Q: What does MACE-MPA-0 (machine-learned potential) give for CaCdNb4O12 (space group C2/m) (remark: doubtful: the cell and its end members may not have kept one structure)?
A: The formation energy referenced to the P-31m phases of CaNb2O6 and CdNb2O6 is 1.467 meV atom⁻¹.